Calculated properties

Within PET-MAD-S 1.6 (machine-learned potential), TiNbSi [P3m1] is found to have a volume per atom of 17 Å³ per atom.